Task: estimate the r2SCAN+rVV10 result for an unsupported 8-cation-layer (011) slab cleaved from ferroelectric o-ZrO$_{2}$ (Pca21) (polar axis c, with 1 H2O taken up on each face per 38 Å² cell) (remark: not checked against measurements; it may have no barrier to the lower form; only metastable).
Answer: polar displacement in the film's middle as a share of the bulk's (along the bulk's direction) 63 %, polar displacement of the cations relative to the anions in the film's middle (in-plane magnitude) 0.192 Å and polar displacement of the cations relative to the anions in the film's middle (toward the positive face) 0.067 Å

Q: What does ωB97M-V//ωB97X-D3(BJ) give for dissociative electron capture by GaH$_{2}$(NiPr$_{2}$) in the gas phase giving GaH$_{2}$ + NiPr$_{2}$⁻ (remark: not checked against measurements)?
A: The thermochemical threshold energy at 0 K is 2.62 eV.

Q: What does r2SCAN+rVV10 give for HfI4 adsorbed on a full inhibitor layer of 3-hexyne (bound by hexyne → C6H9* + ½ H2; 2.7 per nm²) on clean (111) facet of Cu (1.48 nm² cell) (remark: not checked against measurements; the inhibitors move aside, over an unknown barrier)?
A: The molecular adsorption energy (negative if bound) is -1.37 eV.

Q: What does PBEsol (partly with r2SCAN force constants) + T-matrix and Boltzmann transport give for interstitial Cu in GaN (charge +1, no free-carrier scattering, 1e20 defects/cm³, averaged over directions) (remark: the same calculation in r2SCAN missed its lab check on dopants that give free carriers; the defect's scattering is probably a little low)?
A: The reduction of the lattice thermal conductivity at 300 K is 54 % and the added thermal resistivity at 300 K is 5.2 m K/kW.